First-principles data

Q: What does DFT-r2SCAN give for In_Ga (site 2 of 3) in Ca2 Ga4 Si1 Zn3 (C222) (1 out of 12)?
A: The substitution energy is 0.23 eV.

Q: What does BEEF-vdW give for Mn_V in V1 W2 (I4/mmm) (1 out of 9)?
A: The substitution energy is 0.45 eV.

Task: estimate the MACE-MPA-0 (machine-learned potential) result for C_O in Al2 O1 Sc6 (Fm3̄m) (1 out of 4).
Answer: substitution energy 4.19 eV

Task: estimate the SevenNet-l3i5 (machine-learned potential) result for Ta_Ca in Ca1 Co5 (P6/mmm) (1 out of 6).
Answer: substitution energy 0.11 eV